Computed values

[PBE] rhombohedral magnesium sulfide (R3m): density = 2.027 g/cm³, mean distance to the nearest neighbour = 2.465 Å, lattice constant a = 4.032 Å, lattice constant c = 78.69 Å, mean distance from the Mg site to its 4 nearest neighbours = 2.466 Å; vs experimental value: MgS (cubic, Fm-3m): density 2.68 g/cm³ (theoretical density)
[PBEsol] MnCd2Zn5O8 (P3m1): density = 5.909 g/cm³, mean distance to the nearest neighbour = 2.000 Å, lattice constant a = 3.311 Å, lattice constant c = 21.74 Å, mean distance from the Mn site to its 4 nearest neighbours = 2.007 Å
[r2SCAN] tetragonal Sn2Ga3Cu3 (P4mm): density = 7.614 g/cm³, mean distance to the nearest neighbour = 2.701 Å, lattice constant a = 3.067 Å, lattice constant c = 14.77 Å, mean distance from the Ga site to its first shell of neighbours = 2.848 Å
[PBEsol] cubic perovskite potassium nickel trifluoride, -0.8% biaxial strain in the (001) plane (remark: doubtful): density = 4.202 g/cm³, mean distance to the nearest neighbour = 2.129 Å, shortest distance from K to its first shell of neighbours = 2.773 Å, longest distance from K to its first shell of neighbours = 2.793 Å, strain normal to the (001) plane = 0.620 %; vs experimental value: unstrained KNiF3 (perovskite, Pm-3m): density 3.99 g/cm³